We ran hybrid DFT (HSE06) on rhombohedral ScInO3 [R32] (+1% uniaxial deformation along [1-100]) and found that its theoretical band gap is 4.5 eV. When monoclinic BaTiO3 [Pm] is calculated with DFT (r2SCAN), the theoretical band gap is 2.6 eV. When BaTiO3 (P4mm) is measured, the band gap is 3.3 eV (n-type).